Simulation summary

[HSE06 on r²SCAN geometries] InGaZnO4 (amorphous, low density, 5.24 g/cm³), O vacancy holding one H (charge 0; as H on metal; the missing O was bonded to 2 Ga and 1 Zn; nearest metals Ga at 1.8 Å, Ga at 1.8 Å, In at 3.0 Å, Zn at 3.1 Å and Zn at 4.0 Å) (remark: not checked against measurements; a learned potential made the glass; this form is never the stable one in HSE06): root-mean-square width of the entire electron spin resonance spectrum arising from indium, gallium and hydrogen hyperfine interactions = 754.6 mT, standard deviation of the full EPR spectrum due to In, Ga and H hyperfine splittings excluding the largest-contributing nucleus = 7.2 mT, spin delocalization (participation ratio, fraction of the ~170-atom cell) = 0.017
[HSE06 on r²SCAN geometries] amorphous Ga-Zn mixed oxide with a molar Ga-to-Zn ratio of 1:5, O vacancy holding one H (charge 0; as H on metal; the missing O was bonded to 1 Ga and 2 Zn; nearest metals Ga at 1.6 Å, Zn at 1.9 Å, Zn at 1.9 Å, Zn at 2.9 Å and Ga at 3.2 Å) (remark: not checked against measurements; a learned potential made the glass; it may ionize in a larger cell; this form is never the stable one in HSE06): root-mean-square width of the entire electron spin resonance spectrum arising from indium, gallium and hydrogen hyperfine interactions = 73.4 mT, standard deviation of the full EPR spectrum due to In, Ga and H hyperfine splittings excluding the largest-contributing nucleus = 3.7 mT, spin delocalization (participation ratio, fraction of the ~150-atom cell) = 0.049